With rev-vdW-DF2//r2SCAN+rVV10, we obtain for a neutral Te atom on Si's site in clean Si(001)-2×1, calculated in a cell of four dimers (1.18 nm² cell) (remark: r2SCAN+rVV10 missed its lab check; includes a rearrangement of the surface) a segregation energy from the ninth atomic layer to the top atomic layer (negative if favourable) of -3.26 eV, a segregation energy from the ninth atomic layer to the third atomic layer (under a dimer row) (negative if favourable) of -0.71 eV and a segregation energy from the ninth atomic layer to the fourth atomic layer (under a dimer row) (negative if favourable) of -1.29 eV.